Computed values

compound & case & method & remark & E$_{seg}$ relative to a substitutional site in bulk Mo (negative if bound) [eV] \\
\hline
Br solute atom at the [1$\bar{1}$0]-axis Σ3 symmetric tilt CSL boundary on the (111) plane of bcc Mo & most open Mo substitutional site, solute coverage 1/0.69 nm⁻² & r2SCAN & this method missed its lab check & -1.45 \\